First-principles data

## SnGeO$_4$ (I-4m2), +2% biaxial strain in the (001) plane
r²SCAN results
frequency of the lowest Γ-point optical mode (negative values denote imaginary frequencies): 122.5 cm^-1
isotropic average of the lattice thermal conductivity tensor at room temperature: 8.468 W/m·K
lattice thermal conductivity parallel to c (300 K): 7.921 W/m·K
orientation-averaged phonon thermal conductivity at room temperature for isotopically pure material: 8.545 W/m·K

## Sr$_2$GeS$_4$ (P2$_1$/m)
HSE results
enthalpy of formation: -1.55 eV atom⁻¹

## Pt$_5$Pd$_3$ (Amm2)
GGA-PBEsol results
mass density: 18.04 g/cc
mean distance to the closest neighbouring atom: 2.720 Å
unit-cell parameter a: 4.623 Å
unit-cell parameter b: 5.458 Å
unit-cell parameter c: 9.448 Å
average distance from Pd to its 12 nearest neighbors: 2.764 Å

## AlTl$_2$La$_3$ (C2/m)
HSE03 results
average DOS within approximately ±0.4 eV of the Fermi level: 0.575 states/eV per atom